Simulation summary

Within LAK on r2SCAN geometries, a Ga atom (neighbours O at 1.82, 1.85, 1.88 and 1.88 Å; nearest metal Ga at 2.90 Å; 3.18 Å from the defect) at an O vacancy holding one H (charge 0; as H on metal; the missing O was bonded to 3 Ga; nearest metals Ga at 1.8 Å, Ga at 1.8 Å, Ga at 2.5 Å, Ga at 3.1 Å and Ga at 3.4 Å) in Ga2O3 with an amorphous structure (remark: not checked against measurements; a learned potential made the glass; the isotropic part lacks core polarization; this form is never the stable one in HSE06) is found to have an isotropic ⁶⁹Ga hyperfine coupling of 89.0 MHz, a principal ⁶⁹Ga hyperfine value (smallest in size) of 84.0 MHz, a principal ⁶⁹Ga hyperfine value (middle in size) of 85.0 MHz and a principal ⁶⁹Ga hyperfine value (largest in size) of 97.0 MHz.
Within a collision-limit estimate on ωB97M-V//PBE0-D3(BJ), the gas-phase reaction GeFCl3 → GeCl3 + F (remark: not checked against measurements) is found to have a log10 of an upper bound on the high-pressure rate constant in s⁻¹ (200 °C) of -36.9, a log10 of an upper bound on the high-pressure rate constant in s⁻¹ (300 °C) of -27.4 and a log10 of an upper bound on the high-pressure rate constant in s⁻¹ (400 °C) of -20.8.
an extra Rh atom in amorphous WSi2 (relaxed from the largest voids, mean over sites) was studied in PBEsol on r2SCAN geometries (remark: the same calculation in r2SCAN missed its lab check; a learned potential made the glass; a lower path may be missing; other atoms move most in some hops; single hops understate the barrier to diffusion), where its barrier of the easiest single hop equals 1.34 eV and its solution energy at the easiest hop's saddle (against bulk Rh) equals -0.67 eV.
Within PBE0-D3(BJ)/SMD//B3LYP-D4, the aqueous cleavage of the Si-O bond of Si(OH)2-O in the ring Si(OH)2O(SiH2O)2 (a cluster model of strained SiO2) by HF (3 further explicit waters, etchant at 1 mol/L, associative path) (remark: this method missed its lab check) is found to have a Gibbs energy barrier at 25 °C (largest rise from the reactants or any minimum reached first) of 52.9 kJ/mol and a log10 of the Eyring rate per bond in s⁻¹ (25 °C, 1 mol/L of etchant) of 3.5.
the gas-phase reaction InMe3(OMe2) → InMe3 + Me2O was studied in ωB97M-V//PBE0-D3(BJ) (remark: this method missed its lab check), where its bond dissociation enthalpy at 298 K equals 52.1 kJ/mol, its Gibbs energy of reaction at 298 K and 1 bar equals 8 kJ/mol, its Gibbs energy of reaction at 500 K and 1 bar equals -23 kJ/mol and its Gibbs energy of reaction at 700 K and 1 bar equals -53 kJ/mol.
Within transition-state theory with Eckart tunneling on PW6B95-D3(BJ)//ωB97X-D3(BJ), the gas-phase reaction WF6 + cyclo[NHSiH2NHSiH2] → W(NHSiH2NHSiH2F)F5 (second reactant: a molecular model of a silazane ring of two Si; surface modeled: silicon nitride) (remark: not checked against measurements; a structure keeps a stray imaginary mode; overstated, as the saddle lies below the reactants) is found to have a log10 of the rate constant in cm³ molecule⁻¹ s⁻¹ (100 °C, high-pressure limit) of -14.8, a log10 of the rate constant in cm³ molecule⁻¹ s⁻¹ (200 °C, high-pressure limit) of -14.9, a log10 of the rate constant in cm³ molecule⁻¹ s⁻¹ (300 °C, high-pressure limit) of -14.9 and a log10 of the rate constant in cm³ molecule⁻¹ s⁻¹ (400 °C, high-pressure limit) of -15.0.
silver segregated at the Cu(111)∥Al-terminated wz-AlN(0001) coincidence interface (solute coverage 1 atom per 0.72 nm², 13:9 coincidence cell, 13.9° rotation, AlN strained -2.2% and -2.2%) was studied in RPBE (remark: the same calculation in r2SCAN missed its lab check; an idealized interface, with no sites tried inside the AlN; the conductor would break within itself first; includes a transfer of charge that parted faces wouldn't have), where its Rice-Wang change in the work of separation per solute atom (negative if embrittling) (solute on the AlN fracture surface) equals -0.69 eV.
Within rev-vdW-DF2, SiHN(CH3)2(a) → SiN(CH3)2(a) + H(a) on the (110) face of CsCl-prototype RuSi terminated by both Ru and Si (remark: not checked against measurements) is found to have a reaction energy (each species adsorbed separately) of 0.06 eV.
the gas-phase ion-pair formation e⁻ + TaF3 → TaF2⁺ + F⁻ + e⁻ was studied in B2GP-PLYP-D3(BJ)//ωB97X-D3(BJ) (remark: not checked against measurements), where its thermochemical threshold energy at 0 K equals 11.29 eV.
Within r2SCAN, the F-vacancy pair (FO–VY) in cubic yttrium oxide (-2 charge state, on the 6-fold coordinated Y site (Y–O = 2.28 Å)) (remark: such values missed their lab check) is found to have an initial-state O 1s binding-energy shift from the perfect crystal (one atom 3.7 Å from the defect's centre, the higher in value of 2 sorts there) of -0.37 eV and an initial-state O 1s binding-energy shift from the perfect crystal (one atom 3.9 Å from the defect's centre) of -1.27 eV.
Within r2SCAN+rVV10 on rev-vdW-DF2 geometries, an ordered monolayer of the phosphonic acid C4H11O3P (R-PO(OH)2 → RPO3* + H2, R = butyl) on bare TiN(100) (4.48 molecules per nm², 2 per cell) (remark: this kind of calculation missed its lab check; such changes were mostly too negative) is found to have a change in work function on coating of 2.06 eV.
The deformation-type intrinsic stacking fault (I2) on (0001) in hexagonal Si (silicon) (P6_3/mmc, #194) was studied in HSE06 on r2SCAN geometries, where its fault energy equals -70.9 mJ/m².
Within PBE0-D3(BJ)/SMD//B3LYP-D4, aqueous-phase Si–N bond breaking by HCl in silicon nitride modeled by the SiF3-NHSiH3 cluster (3 additional explicit water molecules, 1 M preassociated etchant, associative pathway) (remark: this method missed its lab check) is found to have a Gibbs energy of the reactant complex relative to the separated reactants (25 °C) of 21.3 kJ/mol, a Gibbs energy of the first transition state relative to the separated reactants (Si-O forms, 25 °C) of 41.2 kJ/mol, a Gibbs energy of the first intermediate relative to the separated reactants (adduct, 25 °C) of 33.2 kJ/mol, a Gibbs energy of the second transition state relative to the separated reactants (2 H transfers, 25 °C) of 34.4 kJ/mol, a Gibbs energy of the second intermediate relative to the separated reactants (adduct, 25 °C) of -9.6 kJ/mol and a Gibbs energy of the third transition state relative to the separated reactants (Si-Cl forms and Si-N breaks, 25 °C) of 49.2 kJ/mol.
Within r2SCAN+rVV10, a free-standing (101) slab of polar orthorhombic (Pca21) ZrO2 with 8 cation layers (slab at +1.5% equibiaxial strain, polar axis along [001], coverage of 1 OH⁻ (positive face) and 1 H⁺ (negative face) per 38 Å²) (remark: not checked against measurements) is found to have an effective coordination number in cation layer 7 (counted from the polarization's positive face) of 6.4 and an effective coordination number in cation layer 8 (counted from the polarization's positive face) of 4.9.
the gas-phase reaction Al(CH3CH(CH2)CH3)2(CH3) → AlH(CH3CH(CH2)CH3)(CH3) + CH3C(CH2)CH3 was studied in rev-vdW-DF2//PBE0-D3(BJ) (remark: the same calculation in ωB97M-V missed its lab check on main-group barriers; the saddle lies below the separated products), where its activation enthalpy at 298 K (one step) equals 81.9 kJ/mol.
Within scalar-relativistic r2SCAN, a free pair of neutral copper and ruthenium atoms (lowest-energy state found, separate α and β spatial orbitals) (remark: spin-contaminated, so the true ground state's may differ) is found to have a net number of unpaired spins (1.5 Å apart) of 1.